With r2SCAN+rVV10, we obtain for Cs3AcU2Te6 (C2/m) a mean Bader charge (Cs) of 0.76 e, a mean Bader charge (Ac) of 1.91 e, a mean Bader charge (U) of 1.73 e and a mean Bader charge (Te) of -1.28 e.

With r2SCAN, we obtain for La2NiAuC (P4/mmm) a nearest neighbours (Ni–C) of 1.83 Å, a nearest neighbours (La–C) of 2.69 Å and a nearest neighbours (La–Au) of 3.25 Å.